DFT results

compound	symmetry	theory	shear modulus [GPa]	Young's modulus [GPa]	Poisson ratio	density [g/cm³]	hydrostatic bulk modulus [GPa]	universal anisotropy index	measured
intermetallic ErPt2Sn	P63/mmc	r²SCAN	55.0	147	0.33	14.2	145	0.08	-
intermetallic HfPtAuZn	F-43m	r²SCAN	15.8	46.1	0.46	15.6	171	0.91	-
intermetallic Ni2TaGa	P63/mmc	r²SCAN	97.3	253	0.30	11.5	213	0.12	-
intermetallic Sr4Ca8Mg	C2/m	r²SCAN	7.6	19.6	0.30	1.96	16.0	5.9	-
barium selenide (Ba2Se3)	C2/m	r²SCAN+rVV10	9.8	27.2	0.38	5.05	37.8	32	-
intermetallic La3FeSn3	C2/m	r²SCAN	35.4	88.9	0.26	6.75	60.3	0.29	-
cesium thallium molybdenum fluoride (Cs2TlMoF6)	Fm-3m	r²SCAN+U	13.3	35.9	0.35	5.40	38.6	2.5	density 5.32 g/cm³ (elpasolite, powder)
intermetallic Ta2NbW3	Cmmm	r²SCAN	73.7	201	0.37	16.6	252	0.21	-